Computed values

Formula, Symmetry, Case, Functional, "Bond distance r_Ti–N (bond with the largest elongation, shear strain 17.5%) [Å]", "Bond distance r_Ti–N (bond with the largest elongation, shear strain 21%) [Å]", "Bond distance r_Ti–N (bond with the largest elongation, shear strain 24.5%) [Å]", "Bond distance r_Ti–N (bond with the largest elongation, shear strain 28%) [Å]", "Bond distance r_Ti–N (bond with the largest elongation, shear strain 31.5%) [Å]", "Bond distance r_Ti–N (bond with the largest elongation, shear strain 35%) [Å]"
TiN, "Fm-3m, #225", fully relaxed (001)[100] shear deformation, r²SCAN, 2.175, 2.209, 2.252, 2.312, 2.391, 2.494